Compound & Symmetry & Method & Bulk elastic modulus [GPa] \\
\hline
triclinic CoSn(SO$_{4}$)$_{2}$ & P$\bar{1}$, No. 2 & r2SCAN+U & 60 \\
orthorhombic Zr$_{6}$IrZn$_{5}$ & Cmmm, No. 65 & r2SCAN & 126 \\
monoclinic Ba$_{2}$Hg$_{3}$Pd$_{7}$O$_{14}$ & C2/m, No. 12 & r2SCAN & 104 \\
orthorhombic TlIn$_{3}$F$_{10}$ & Pmma, No. 51 & r2SCAN & 49 \\
ScNiIrIn & F-43m & r2SCAN & 160 \\
CeMg2Si2-type BaPd$_{2}$As$_{2}$ & - & r2SCAN & 63 \\
monoclinic CuSeF & C2/m, No. 12 & r2SCAN+rVV10 & 39 \\
orthorhombic LaPTe & Pnma, No. 62 & r2SCAN+rVV10 & 54 \\
hexagonal Y$_{2}$SnN & P6$_{3}$/mmc, No. 194 & r2SCAN & 100 \\
rhombohedral Ti$_{3}$Rh$_{4}$Au & R$\bar{3}$m, No. 166 & r2SCAN & 209 \\
Ca2Mg3Ir & P63/mmc & r2SCAN & 50 \\
Fe5Co2 & I4/mmm & r2SCAN & 195 \\